Simulation summary

Q: What does harmonic transition-state theory on RPBE//rev-vdW-DF2 give for the surface reaction CH3OH_ads → CH3O_ads + H_ads on single-crystal Mo(111)?
A: The log10 kf(200 °C) in s⁻¹ is 9.2, the log10 kf(300 °C) in s⁻¹ is 9.9, the log10 kf(400 °C) in s⁻¹ is 10.4, the log₁₀(k_−1/s⁻¹), reverse step, per site with θ = 1 for each reacting adsorbate, T = 300 °C is 1.0 and the log10 of the reaction probability per incident gas molecule at 300 °C is -3.0.

Task: estimate the harmonic transition-state theory on RPBE//rev-vdW-DF2 result for CH3C(O)CC(CH3)O* → CH3CCC(CH3)O* + O* on Al/Ni-terminated NiAl(110).
Answer: log10 kf(200 °C) in s⁻¹ 2.7, log10 kf(300 °C) in s⁻¹ 4.4, log10 kf(400 °C) in s⁻¹ 5.6 and log₁₀(k_−1/s⁻¹), reverse step, per site with θ = 1 for each reacting adsorbate, T = 300 °C 4.5

Q: What does harmonic transition-state theory on RPBE//rev-vdW-DF2 give for ring-opening reaction of cyclo[C(CHC)CHCHCHCH]* to adsorbed CHCHCHC(CH)CHC over Ru(0001)?
A: The log10 kf(200 °C) in s⁻¹ is 2.5, the log10 kf(300 °C) in s⁻¹ is 4.3, the log10 kf(400 °C) in s⁻¹ is 5.5 and the log10 of the reverse rate constant in s⁻¹ at 300 °C is 7.6.

Q: What does harmonic transition-state theory on RPBE//rev-vdW-DF2 give for Al(CH3)2BrCl(ads) → Al(CH3)2Cl(ads) + Br(ads) on Al-terminated Al3Ti(110)?
A: The log10 kf(200 °C) in s⁻¹ is 6.3, the log10 kf(300 °C) in s⁻¹ is 7.5 and the log10 kf(400 °C) in s⁻¹ is 8.2.

Task: estimate the harmonic transition-state theory on rev-vdW-DF2 result for the reaction SiFI* → SiF* + I* on Si-terminated CoSi2(111) (remark: this method missed its lab check on barriers).
Answer: log10 kf(200 °C) in s⁻¹ 9.4, log10 kf(300 °C) in s⁻¹ 10.1, log10 kf(400 °C) in s⁻¹ 10.5 and log₁₀(k_−1/s⁻¹), reverse step, per site with θ = 1 for each reacting adsorbate, T = 300 °C 6.9

Task: estimate the harmonic transition-state theory on r2SCAN+rVV10//rev-vdW-DF2 result for CH3CCHC(CH2)O* → CH3CCHCCH2* + O* on Ni/Si-terminated NiSi(111) (remark: the same calculation in rev-vdW-DF2 missed its lab check on barriers).
Answer: log10 kf(200 °C) in s⁻¹ 1.4, log10 kf(300 °C) in s⁻¹ 3.5, log10 kf(400 °C) in s⁻¹ 5.1 and log₁₀(k_−1/s⁻¹), reverse step, per site with θ = 1 for each reacting adsorbate, T = 300 °C -9.7

Task: estimate the harmonic transition-state theory on rev-vdW-DF2 result for SiCl3OCH(CH2N(CH3)2)(CH3)* → SiCl2OCH(CH2N(CH3)2)(CH3)* + Cl* on the Si-terminated NiSi2(111) surface (remark: this method missed its lab check on barriers).
Answer: log10 kf(200 °C) in s⁻¹ 6.4, log10 kf(300 °C) in s⁻¹ 7.4, log10 kf(400 °C) in s⁻¹ 8.1, log₁₀(k_−1/s⁻¹), reverse step, per site with θ = 1 for each reacting adsorbate, T = 300 °C -0.6 and log10 of the reaction probability per incident gas molecule at 300 °C -2.1

Task: estimate the harmonic transition-state theory on RPBE//rev-vdW-DF2 result for the reaction CH2C* → CHC* + H* on Si-terminated C49-TiSi2(021) (axes a < c < b).
Answer: log10 kf(200 °C) in s⁻¹ 4.1, log10 kf(300 °C) in s⁻¹ 5.6, log10 kf(400 °C) in s⁻¹ 6.7 and log₁₀(k_−1/s⁻¹), reverse step, per site with θ = 1 for each reacting adsorbate, T = 300 °C 6.5

Task: estimate the harmonic transition-state theory on optB88-vdW//rev-vdW-DF2 result for the reaction BH3* + F* → BH2* + HF* on W(110) (remark: the same calculation in rev-vdW-DF2 missed its lab check on barriers).
Answer: log10 of the forward rate constant in site⁻¹ s⁻¹ at 200 °C and unit coverages -5.1, log10 of the forward rate constant in site⁻¹ s⁻¹ at 300 °C and unit coverages -2.0, log10 of the forward rate constant in site⁻¹ s⁻¹ at 400 °C and unit coverages 0.3 and log₁₀(k_−1/s⁻¹), reverse step, per site with θ = 1 for each reacting adsorbate, T = 300 °C 8.8

Q: What does harmonic transition-state theory on optB88-vdW//rev-vdW-DF2 give for the surface reaction CH3CHC(O)CHCHCHC_ads → CH2CHC(O)CHCHCHC_ads + H_ads on single-crystal Rh(111) (remark: the same calculation in rev-vdW-DF2 missed its lab check on barriers)?
A: The log10 kf(200 °C) in s⁻¹ is 5.6, the log10 kf(300 °C) in s⁻¹ is 6.7, the log10 kf(400 °C) in s⁻¹ is 7.6 and the log₁₀(k_−1/s⁻¹), reverse step, per site with θ = 1 for each reacting adsorbate, T = 300 °C is 6.2.

Q: What does harmonic transition-state theory on optB88-vdW//rev-vdW-DF2 give for the reaction Ta(HN(CH3)2)(N(CH3)2)2(NH2)* → Ta(N(CH3)2)2(NH2)* + HN(CH3)2* on N-terminated ε-TaN(10-11) (remark: the same calculation in rev-vdW-DF2 missed its lab check on barriers)?
A: The log10 kf(200 °C) in s⁻¹ is 9.1, the log10 kf(300 °C) in s⁻¹ is 9.8, the log10 kf(400 °C) in s⁻¹ is 10.4 and the log₁₀(k_−1/s⁻¹), reverse step, per site with θ = 1 for each reacting adsorbate, T = 300 °C is -2.6.

Task: estimate the harmonic transition-state theory on r2SCAN+rVV10//rev-vdW-DF2 result for the reaction of adsorbed RhCl(PF3)2 with adsorbed SiCl3 to form adsorbed Rh(PF3)2 and SiCl4 on silicon-terminated RhSi(011) (MnP-type structure with b < a < c) (remark: the same calculation in rev-vdW-DF2 missed its lab check on barriers; further bonds break past the saddle).
Answer: log10 of the forward rate constant in site⁻¹ s⁻¹ at 200 °C and unit coverages -1.8, log10 of the forward rate constant in site⁻¹ s⁻¹ at 300 °C and unit coverages 0.8, log10 of the forward rate constant in site⁻¹ s⁻¹ at 400 °C and unit coverages 2.6 and log₁₀(k_−1/s⁻¹), reverse step, per site with θ = 1 for each reacting adsorbate, T = 300 °C 8.2

Task: estimate the harmonic transition-state theory on r2SCAN+rVV10//rev-vdW-DF2 result for cyclo[CCH2CH2CHCHCH2CH2CH]* + O* → cyclo[CCH2CH2CCHCH2CH2CH]* + OH* on Ir(211) (remark: the same calculation in rev-vdW-DF2 missed its lab check on barriers).
Answer: log10 of the forward rate constant in site⁻¹ s⁻¹ at 200 °C and unit coverages -5.2, log10 of the forward rate constant in site⁻¹ s⁻¹ at 300 °C and unit coverages -2.0, log10 of the forward rate constant in site⁻¹ s⁻¹ at 400 °C and unit coverages 0.3 and log₁₀(k_−1/s⁻¹), reverse step, per site with θ = 1 for each reacting adsorbate, T = 300 °C -2.1

Task: estimate the harmonic transition-state theory on rev-vdW-DF2 result for Cl* + SiH4* → HCl* + SiH3* on Si-terminated tetragonal MoSi2(112) (remark: this method missed its lab check on barriers).
Answer: log10 of the forward rate constant in site⁻¹ s⁻¹ at 200 °C and unit coverages -3.2, log10 of the forward rate constant in site⁻¹ s⁻¹ at 300 °C and unit coverages -0.7, log10 of the forward rate constant in site⁻¹ s⁻¹ at 400 °C and unit coverages 1.1 and log₁₀(k_−1/s⁻¹), reverse step, per site with θ = 1 for each reacting adsorbate, T = 300 °C 5.2

Task: estimate the harmonic transition-state theory on rev-vdW-DF2 result for the dissociation step *CHCC → *CH + *C2 on the (110) facet of RhAl terminated by both Al and Rh (remark: this method missed its lab check on barriers).
Answer: log10 kf(200 °C) in s⁻¹ -0.7, log10 kf(300 °C) in s⁻¹ 1.7, log10 kf(400 °C) in s⁻¹ 3.4 and log₁₀(k_−1/s⁻¹), reverse step, per site with θ = 1 for each reacting adsorbate, T = 300 °C 3.4

Task: estimate the harmonic transition-state theory on rev-vdW-DF2 result for MoO2Cl2(ads) → MoOCl2(ads) + O(ads) on Si-terminated Mo3Si(110) (remark: this method missed its lab check on barriers; it probably has a faster way to split).
Answer: log10 kf(200 °C) in s⁻¹ 5.9, log10 kf(300 °C) in s⁻¹ 7.2, log10 kf(400 °C) in s⁻¹ 8.2, log₁₀(k_−1/s⁻¹), reverse step, per site with θ = 1 for each reacting adsorbate, T = 300 °C 7.0 and log10 of the reaction probability per incident gas molecule at 300 °C 0.0

Task: estimate the harmonic transition-state theory on rev-vdW-DF2 result for the reaction Zn(C2H5)(hfac)* → Zn(hfac)* + C2H5* on Cu(111) (hfac: hexafluoroacetylacetonate) (remark: this method missed its lab check on barriers).
Answer: log10 kf(200 °C) in s⁻¹ 9.5, log10 kf(300 °C) in s⁻¹ 9.9, log10 kf(400 °C) in s⁻¹ 10.2, log₁₀(k_−1/s⁻¹), reverse step, per site with θ = 1 for each reacting adsorbate, T = 300 °C 10.6 and log10 of the reaction probability per incident gas molecule at 300 °C 0.0

Task: estimate the harmonic transition-state theory on optB88-vdW//rev-vdW-DF2 result for the reaction Al(Me-amd)(CH3)2* → Al(Me-amd)(CH3)* + CH3* on Ni(111) (Me-amd: N,N'-dimethylacetamidinate) (remark: the same calculation in rev-vdW-DF2 missed its lab check on barriers).
Answer: log10 kf(200 °C) in s⁻¹ 10.9, log10 kf(300 °C) in s⁻¹ 11.1, log10 kf(400 °C) in s⁻¹ 11.3, log₁₀(k_−1/s⁻¹), reverse step, per site with θ = 1 for each reacting adsorbate, T = 300 °C 8.4 and log10 of the reaction probability per incident gas molecule at 300 °C 0.0

Task: estimate the harmonic transition-state theory on RPBE//rev-vdW-DF2 result for the dissociation step Mo(HCl)(NH2)Cl(ad) → Mo(NH2)Cl(ad) + HCl(ad) on β-Mo2N(001) with mixed Mo/N termination (remark: only an estimate, as no saddle converged).
Answer: log10 kf(200 °C) in s⁻¹ 11.5, log10 kf(300 °C) in s⁻¹ 11.7 and log10 kf(400 °C) in s⁻¹ 11.8

Q: What does harmonic transition-state theory on optB88-vdW//rev-vdW-DF2 give for the reaction SiH3SiHSiH3* → SiH3SiH* + SiH3* on Si-terminated PtSi(011) (axes b < a < c) (remark: the same calculation in rev-vdW-DF2 missed its lab check on barriers; an earlier saddle may be higher)?
A: The log10 kf(200 °C) in s⁻¹ is 4.0, the log10 kf(300 °C) in s⁻¹ is 5.4, the log10 kf(400 °C) in s⁻¹ is 6.4 and the log₁₀(k_−1/s⁻¹), reverse step, per site with θ = 1 for each reacting adsorbate, T = 300 °C is 2.4.